| compound | symmetry | functional | result |
|---|---|---|---|
| VScO4 | Cmcm, No. 63 | r2SCAN | rms displacement at 298 K (Sc, a) 0.083 Å; rms displacement at 298 K (Sc, b) 0.086 Å; rms displacement at 298 K (Sc, c) 0.069 Å; rms displacement at 298 K (V, a) 0.063 Å; rms displacement at 298 K (V, b) 0.072 Å; rms displacement at 298 K (V, c) 0.076 Å |
| SnV6Sb | Pm-3, No. 200 | PBEsol with spin–orbit coupling | electron phonon coupling lambda 0.62; three lowest branches share of lambda 33 %; superconducting temperature 3.2 K; superconducting temperature anisotropic 4.5 K; superconducting temperature by McMillan's formula 3.7 K; superconducting temperature by Allen and Dynes formula 3.8 K |
| WCsCl6 | C2/c, No. 15 | r2SCAN+U+rVV10 and HSE06 | electronic permittivity 3.46; ionic permittivity 2.88; refractive index 1.86; birefringence 0.035; reflectance below the gap 0.091; electronic polarisability 24.0 Å³ per formula unit |
| AlBa3P3 | Cmce, No. 64 | HSE06 with spin–orbit coupling | undoped carriers of each sign (900 K) 4.6e+16 per cm³ |